Within PBEsol, the (110) surface of MoFe2Pt3 (P4/mmm) (3.8 Å film) is found to have a nearest-neighbor distance averaged over all atoms of 2.540 Å, a film thickness (nucleus to nucleus) of 1.885 Å and a separation of the closest pair of atoms of 2.487 Å. Within HSE06, the Be2HgZnS4(010) surface (Cm) (3.7 Å slab) is found to have a nearest-neighbor distance averaged over all atoms of 2.099 Å, a film thickness (nucleus to nucleus) of 2.434 Å and a separation of the closest pair of atoms of 2.002 Å.